Computed values

Calculations on LaY2Sb [Cmcm] with r2SCAN+rVV10 yield a mean La Bader volume of 31.8 Å3, a mean Y Bader volume of 26.3 Å3 and a mean Sb Bader volume of 42.0 Å3.